DFT-LDA gives SnSbF (P-6m2) (at 8 GPa) a density of states within about 0.2 eV of the Fermi level of 0.406 states/eV per atom and a mean Fermi velocity of 7.846 10⁵ m/s.